{"compound": "non-polar orthorhombic Hf₀.₅Zr₀.₅O₂ (space group Pbcn) co-doped with 3.12 cat.% Zn and 3.12 cat.% W", "system": "fully relaxed, single Hf₁₅Zr₁₅ZnWO₆₄ SQS", "method": "HSE06 on r2SCAN+rVV10 geometries", "remark": "not checked against measurements", "highest filled level relative to the polar Pca21 phase's (aligned at the anions) [eV]": -0.21, "lowest empty level relative to the polar Pca21 phase's (aligned at the anions) [eV]": 0.24}
{"compound": "Sr-Ta co-doped m-HfO₂ (P21/c), 3.12 cat% Sr and 6.25 cat% Ta", "system": "fully relaxed, single Hf₂₉Ta₂SrO₆₄ SQS", "method": "HSE06 on r2SCAN+rVV10 geometries", "remark": "not checked against measurements", "highest filled level relative to the polar Pca21 phase's (aligned at the anions) [eV]": -0.02, "lowest empty level relative to the polar Pca21 phase's (aligned at the anions) [eV]": -0.02}
{"compound": "Sc-V co-doped m-Hf₀.₅Zr₀.₅O₂ (P21/c), 9.38 cat% Sc and 9.38 cat% V", "system": "fully relaxed, single Hf₁₃Zr₁₃Sc₃V₃O₆₄ SQS", "method": "HSE06 on r2SCAN+rVV10 geometries", "remark": "not checked against measurements", "highest filled level relative to the polar Pca21 phase's (aligned at the anions) [eV]": 0.05, "lowest empty level relative to the polar Pca21 phase's (aligned at the anions) [eV]": 0.32}
{"compound": "Al+V co-substituted Hf₀.₅Zr₀.₅O₂ with the tetragonal P42/nmc structure (cation-site fractions: 9.38% Al, 9.38% V)", "system": "fully relaxed, single Hf₁₃Zr₁₃Al₃V₃O₆₄ SQS", "method": "HSE06 on r2SCAN+rVV10 geometries", "remark": "not checked against measurements; the tetragonal cell is distorted, and is tetragonal only on average", "highest filled level relative to the polar Pca21 phase's (aligned at the anions) [eV]": -0.07, "lowest empty level relative to the polar Pca21 phase's (aligned at the anions) [eV]": 0.39}
{"compound": "antipolar orthorhombic (Pbca) ZrO2 with Pr on 6.25% of the cation sites and compensating vacancies on 1.56% of the O sites", "system": "stress-free, one quasi-random Zr30Pr2O63 cell", "method": "HSE06 on r2SCAN+rVV10 geometries", "remark": "not checked against measurements; 4f levels left out", "highest filled level relative to the polar Pca21 phase's (aligned at the anions) [eV]": -0.07, "lowest empty level relative to the polar Pca21 phase's (aligned at the anions) [eV]": 0.05}